{"compound": "clean NiSi(010) (Pnma setting, b the shortest axis)", "system": "Ni atom (bonded to 8 C) of intact adsorbed NiCp2, adsorbate coverage of 0.89 per nm²", "method": "r2SCAN ΔSCF on r2SCAN+rVV10 geometries", "remark": "not checked against measurements; the thin slab distorts; the surface is metastable, as it has a lower form; partly dissociated, with a bond stretched by over 18%; less sure for a transition metal in a compound", "initial-state Ni 2p3/2 binding energy shift (vs. Ni bound to 4 C in gaseous Ni(CO)4, work function of the adsorbate-free surface added) [eV]": -1.81}